DFT results

[LAK] trigonal dicalcium nitride hydride (Ca₂NH) (space group P-3m1), (11-20) slab, thickness t = 10.4 Å (remark: doubtful: it includes the strain energy of another functional's geometry): surface energy = 1.1 J/m2
[GGA-PBEsol] hexagonal YSeH (space group P-6m2), (11-20) slab, thickness t = 3.8 Å: surface energy = 1.0 J/m2
[PET-MAD-S 1.6 (machine-learned potential)] rhombohedral ZrTaB₂ (space group R-3m), (10-10) slab, thickness t = 5.8 Å: surface energy = 2.6 J/m2
[r2SCAN meta-GGA] LiHg3 (space group P63/mmc), (0001) surface, 7.2 Å film: surface energy = 0.5 J/m2
[r2SCAN meta-GGA] cubic Mg₂ZnPd (space group Fm-3m), (110) slab, thickness t = 11.4 Å (remark: doubtful: it includes the strain energy of another functional's geometry): surface energy = 1.0 J/m2
[PBE+U] YVO4 (space group I41/amd), (100) surface, 3.6 Å film (remark: doubtful: it includes the strain energy of another functional's geometry): surface energy = 0.6 J/m2
[GGA-PBEsol] cubic disodium telluride (Na₂Te) (space group Fm-3m), (311) slab, thickness t = 8.7 Å: surface energy = 0.5 J/m2
[Vashishta (force field)] WZ indium monophosphide, (10-10) slab, thickness t = 14.5 Å: surface energy = 0.5 J/m2; vs experiment: InP (F-43m): surface energy = 0.86 J/m² ((110) face, fracture surface energy)